DFT results

An O atom (bonded to 1 In and 2 Ga at 1.88 to 2.08 Å) in amorphous InGaZnO4 (defect-free, quenched sample 3) was studied in LAK on r2SCAN geometries (remark: such values missed their lab check; a learned potential made the glass), where its ¹⁷O QCC (C_Q) equals 2.89 MHz. Within ωB97M-V//r2SCAN+rVV10, SiCl₄/GaN(0001) with NH₂ and NH₃ on the top-layer Ga atoms in a 3:1 ratio (non-dissociative adsorption, θ = 0.95 nm⁻²) (remark: not checked against measurements; the slab has an unscreened polarization field; at best metastable, as a reacted form is lower in r2SCAN+rVV10) is found to have an E_slab+ads − E_slab − E_ads,free of -0.45 eV. Within r2SCAN+rVV10, pseudomorphic Pd/ML-MoS₂, where ML denotes a single layer of MoS₂ (2 monolayers) is found to have an electron work function of 5.17 eV, a shortest interfacial bond length to substrate S of 2.31 Å, a mean Bader charge per first-layer atom of 0.09 e, a top-layer spin magnetic moment per atom (Hirshfeld, absolute value) of 0.40 μB and an ε_d − E_F (top layer) of -1.46 eV. BaTiO₃ (perovskite, 8 f.u. cell, 6 Zr in place of Ti) (one quasi-random cell, stress-free, space group Cmc21, pseudocubic axes a ≤ b ≤ c, single domain at 0 K and fixed strain) was studied in DFT (LDA) (remark: the same calculation in r2SCAN+rVV10 missed its lab check; the cell is polar, so this may be a frozen ferroelectric's response), where its mean static relative permittivity equals 75.2, its static dielectric constant along a equals 90.6, its total (electronic + ionic) dielectric constant along b equals 90.6 and its static dielectric tensor component ε_cc equals 44.3. the gas-phase electron-impact dissociative ionization SiH₂Cl + e⁻ → H⁺ + SiHCl + 2e⁻ was studied in r2SCAN-D4//ωB97X-D3(BJ) (remark: not checked against measurements), where its thermodynamic threshold (T = 0 K) equals 16.36 eV. Within DFT (r2SCAN), an O atom (bonded to 3 In; 3.03 Å from the defect) at interstitial H (charge -1; as a hydroxyl; nearest metals In at 2.7 Å, In at 2.7 Å, In at 2.7 Å, In at 2.8 Å and In at 2.9 Å) in amorphous InGaO_x (In/Ga = 3/1) (remark: not checked against measurements; a learned potential made the glass; it may ionize in a larger cell; metals trap two of the electrons, and in HSE06 such forms are almost never as stable as charge +1; without the cell's charged background, about 0.2 eV higher per unit of positive charge; with the core hole its sign may differ) is found to have an initial-state O 1s core-level shift (CLS) from the mean O binding energy in the defect-free film of -0.41 eV and an initial-state O 1s core-level shift (CLS) from the same atom's binding energy in the pristine structure of -0.35 eV. Within r2SCAN+rVV10, the reaction Si-H + H2O → Si-OH + H2 of one molecule with one Si-H bond in hydrogenated amorphous SiCN with 39 atomic percent hydrogen (simulated as Si₃₆N₂₂C₂₈H₅₄) (at one 1.49 Å bond picked as typical, with the attacked Si bonded to 1 H and 3 C, and the leaving H to 1 Si, at the transition state) (remark: the glass is a bond-switching model) is found to have a net atomic charge on the attacked Si (Bader) of 2.79 e, an AIM charge on the departing hydrogen atom of -0.58 e, a Bader charge of the molecule-derived O of -1.34 e and a partial charge (Bader) on the transferred H of 0.52 e. Within r2SCAN + harmonic transition-state theory, a Si dangling bond (backed by two O and one Ge) near the interface of SiO2 on Ge(001) (1.1 Å into the amorphous SiO2 from interface 2, total charge +1, reaction: Si-H + H on an anion → bare Si + H2) (remark: one path at one site in one model; the bonds that change differ from those named; only H's modes are counted, with one too many at the saddle; no tunnelling; the same calculation in HSE06 missed its lab check) is found to have a reverse H/D kinetic isotope effect at 125 °C of 1.8 and a reverse H/D kinetic isotope effect at 400 °C of 1.6. The reaction Si-O + NH3 → Si-NH2 + H-O of one molecule with one Si-O bond in a-SiO₂ with OH:Si = 1:6 (Si₃₆O₇₅H₆ cell) (single reaction site picked for a low TS: breaking bond 1.63 Å, first shell of attacked Si 4 O, first shell of leaving O 2 Si, angle at leaving atom 138°) was studied in transition-state theory on r2SCAN+rVV10 (remark: not checked against measurements; the glass is a bond-switching model; rough, as the saddle's unstable mode wasn't resolved; no tunnelling or back reaction), where its pre-exponential factor including the ZPE term at 25 °C (log10 of the value in s⁻¹) equals 13.7, its base-10 logarithm of the unimolecular rate constant in s⁻¹ for reaction of the pre-reactive complex at 400 °C equals 6.9, its reaction rate per bond at 400 °C in equilibrium with a gas reservoir at 1 bar (log10 of the value in s⁻¹) equals 2.9, its pre-exponential factor including the ZPE term at 400 °C (log10 of the value in s⁻¹) equals 12.8, its base-10 logarithm of the unimolecular rate constant in s⁻¹ for reaction of the pre-reactive complex at 900 °C equals 9.2 and its reaction rate per bond at 900 °C in equilibrium with a gas reservoir at 1 bar (log10 of the value in s⁻¹) equals 3.9. Within optB88-vdW//rev-vdW-DF2, ring-C6 adsorbed on Ru(10-15) (ring-C6: a ring of bare carbon atoms) (remark: the same calculation in rev-vdW-DF2 missed its lab check) is found to have a formation energy relative to CH₄(g) and H₂(g) of 9.54 eV. the electrochemical reduction of [SnCl(OH)₄(H₂O)]⁻(aq) to [SnCl(OH)₂]⁻(aq) + 3 H₂O by 2 e⁻ and 2 H⁺ was studied in r2SCAN-D4/SMD//B3LYP-D4 with 12 explicit outer waters (remark: the method's mean absolute error on like measurements is 0.30 V), where its E° vs SHE equals 0.04 V. Si_Ag at the ISF on the (111) plane in elemental silver [#225] (relative to the bulk site) was studied in RPBE on rescaled r2SCAN geometries (VASP) (remark: not checked against measurements), where its E_site at d = 1.2 Å from the fault center (hexagonal layer) equals -0.019 eV and its segregation energy in a cubic-stacked layer 3.6 Å from the fault centre equals 0.001 eV. Within ωB97M-V/SMD//B3LYP-D4, the aqueous cleavage of the Ge-Sn bond of GeH2(OH)-SnH3 (a cluster model of GeSn) by HF (3 further explicit waters, etchant at 1 mol/L, an alternative to the lowest path found, associative path) (remark: this method missed its lab check; rough, as a constrained structure stands in for a saddle) is found to have a largest free energy barrier at 25 °C measured from the reactants or any preceding minimum of 117.1 kJ mol⁻¹. Within LAK, MoSi2-type Zr₂Pd [#139] (after r2SCAN structural relaxation) is found to have a (ρ₀λ)_a, constant mean free path of 12.2 ×10⁻¹⁶ Ω m², a c-axis ρ₀λ figure of merit in the constant-mean-free-path approximation of 14.8 ×10⁻¹⁶ Ω m² and a resistivity-mean free path product ρλ in the constant-λ approximation (from the orientationally averaged conductivity) of 13.0 ×10⁻¹⁶ Ω m². AlH2(hfac) adsorbed on Al-terminated θ-CuAl2(001) (hfac: hexafluoroacetylacetonate) was studied in rev-vdW-DF2, where its nearest-neighbour H_ads–Al_surf distance equals 1.83 Å, its nearest-neighbour O_ads–Al_surf distance equals 1.92 Å, its nearest-neighbour C_ads–Al_surf distance equals 2.17 Å, its d_max(Al-H) within the adsorbate equals 1.64 Å, its d_max(Al-O) within the adsorbate equals 1.86 Å and its d_max(O-C) within the adsorbate equals 1.49 Å. the reaction ring-C6* → chain-C6* on Si-terminated IrSi(011) (axes b < a < c) (chain-C6: a chain of bare carbon atoms, ring-C6: a ring of bare carbon atoms) was studied in rev-vdW-DF2 (remark: not checked against measurements), where its Δ_rE for separately adsorbed species equals 0.02 eV. Within transition-state theory on ωB97M-V//r2SCAN+rVV10, (2,4-dimethylpentadienyl)(ethylcyclopentadienyl)ruthenium adsorbed on amorphous SiO2 with 4.1 OH per nm² (1.45 nm² cell, gas at 10 Pa) (remark: not checked against measurements; one patch of a glass that a learned potential made; the slab has a lower form) is found to have a log10 of the equilibrium fractional coverage by the intact molecule at 250 °C, ignoring reactions of -2.6. The reaction MoO2Cl2 → MoO2Cl* + Cl* at a full inhibitor layer of isopropanol (bound by iPrOH → C3H7O* + ½ H2; 3.9 per nm²) on bare Mo(110) (1.54 nm² cell, gas at 10 Pa) was studied in transition-state theory on r2SCAN+rVV10 (remark: not checked against measurements; an upper limit; the inhibitors move aside, over an unknown barrier; with estimated vibrations), where its log10 of the fraction of impinging molecules that react at 400 °C equals 0.0. Interstitial C (Cᵢ) diffusion in tungsten [#229] (highest saddle point along the three-dimensional migration path, C with 4 W in its first coordination shell) was studied in DFT (r2SCAN), where its partial charge on carbon from Bader analysis equals -1.45 e and its carbon atomic volume V from Bader partitioning equals 8.9 Å3. Within detailed balance with unit sticking on rev-vdW-DF2, SiH3F adsorbed on Si-terminated PtSi(011) (axes b < a < c) (remark: this method missed its lab check on binding energies) is found to have a log10 k_des(200 °C) in s⁻¹ of 12.5, a log10 k_des(300 °C) in s⁻¹ of 12.7 and a log10 k_des(400 °C) in s⁻¹ of 12.9. The reaction Br(g) → Br(surface) on Br-adsorbed Ge(100) (θ = 4.7 Br/nm², clean starting surface: p(2×2), buckled dimers) (surface area of 1.28 nm² per cell) was studied in r2SCAN+rVV10 (remark: this method missed its lab check on metals), where its ΔE_r averaged over coverage from 0 to this value equals -3.13 eV. the gas-phase dissociation IrI4⁻ → IrI3 + I⁻ was studied in ωB97M-V//ωB97X-D3(BJ) (remark: not checked against measurements; a ground state's spin is unsure), where its fragmentation energy at 0 K equals 2.91 eV. antipolar orthorhombic (Pbca) ZrO₂ doped with 6.25 cat.% Y, charge-compensated by oxygen vacancies on 1.56% of the O sites (epitaxially strained to the (001) plane of the polar phase at +2% biaxial strain, in its own lowest-energy orientation, single Zr₃₀Y₂O₆₃ SQS) was studied in HSE06 on r2SCAN+rVV10 geometries (remark: not checked against measurements), where its theoretical energy band gap (counting any defect levels) equals 4.98 eV. A substrate-free layer, 0.56 nm thick, parallel to the (101̄0) plane of palladium silicide [#189] (slab of 7 atomic planes cleaved to leave Pd 0.34 Å above the underlying Si plane on each face, conduction along [0001] at 300 K) was studied in RPBE on rescaled r2SCAN geometries (remark: not checked against measurements), where its ballistic Landauer conductance per unit width at μ − E_F = -0.2 eV equals 3.19 G₀/nm, its ballistic Landauer conductance per unit width at μ − E_F = -0.1 eV equals 3.09 G₀/nm, its ballistic Landauer conductance per unit width at μ − E_F = +0.1 eV equals 2.14 G₀/nm and its ballistic Landauer conductance per unit width at μ − E_F = +0.2 eV equals 2.33 G₀/nm. Antisite mixing between the sublattices of molybdenum disilicide [#139] (long-range order parameter S = 0.76, with 1 fully ordered and 0 fully disordered) was studied in DFT (PBEsol) (remark: run without spin, though such a defect may be magnetic), where its density of states at the Fermi level equals 0.29 states/(eV atom) and its energy per atom relative to the perfect crystal equals 0.292 eV atom⁻¹. the CHCHCHCC adsorbate on the Ni/Si-terminated NiSi(111) facet was studied in RPBE//rev-vdW-DF2 (remark: the same calculation in rev-vdW-DF2 missed its lab check), where its formation energy relative to CH₄(g) and H₂(g) equals 7.57 eV. Mg-Ti co-doped wurtzite GaN with 8.33% Mg and 8.33% Ti on the cation sites (single-domain (0001) epitaxial film, +2% biaxial strain, alloy modeled by one Ga₄₀Mg₄Ti₄N₄₈ SQS) was studied in DFT (LDA) (remark: not checked against measurements), where its elastic stiffness C11 equals 303 GPa, its elastic stiffness C12 equals 112 GPa, its elastic stiffness C13 equals 100 GPa, its elastic stiffness C33 equals 300 GPa and its elastic stiffness C44 equals 90 GPa. Within hybrid DFT (HSE06), a vacancy on the O sublattice complexed with a N dopant on an O site (V_{O}–N_{O}) in wurtzite zinc(II) oxide [#186] (charge 0, spin 1/2, about Cs symmetry, nucleus: O with 4 Zn at 1.95 to 1.99 Å, 1.95 Å from the atom with the most spin, mean of 2 alike) (remark: this charge is never the stable one) is found to have a ¹⁷O A_iso of -24.3 MHz, a ¹⁷O anisotropic hfi parameter (A∥ − a)/2 of -4.29 MHz, a ¹⁷O quadrupole coupling constant of -0.75 MHz, an asymmetry parameter η of 0.25, a N↑ − N↓ in the atom's Voronoi cell of 0.028 electrons and a N_s↑ − N_s↓ in the atom's PAW sphere of 0.003 electrons. the gas-phase reaction AlH2(iBu) → AlH + isobutane was studied in transition-state theory on PBE0-D3(BJ) (remark: not checked against measurements), where its log10[k∞(200 °C)/s⁻¹] equals -17.9, its log10[k∞(300 °C)/s⁻¹] equals -12.4 and its log10[k∞(400 °C)/s⁻¹] equals -8.5. Within PBEsol ΔSCF on r2SCAN geometries, Bi on Si's site next to interstitial C in diamond cubic Si [Fd-3m] (charge +1, atom: Si with 1 C at 1.77 Å, 2 Si at 2.31 Å and 1 Bi at 2.76 Å, 1.8 Å from the defect) (remark: such values missed their lab check; one k-point can split like atoms by about 0.3 eV; the frozen core may make Si's shifts 10 to 20% too large) is found to have a ΔE_B(Si 2p) relative to the perfect crystal of 0.60 eV. the gas-phase dissociative electron attachment e⁻ + Ta(NEt)Cl3 → TaCl3⁻ + NEt was studied in PBE0-D3(BJ)//ωB97X-D3(BJ) (remark: not checked against measurements; a ground state's spin is unsure), where its thermodynamic threshold (T = 0 K) equals 4.65 eV. Within r2SCAN+rVV10, Bi on Te's site in free-standing monolayer 2H-MoTe2 is found to have a favored charge state with the Fermi energy at the gap centre of -1 e.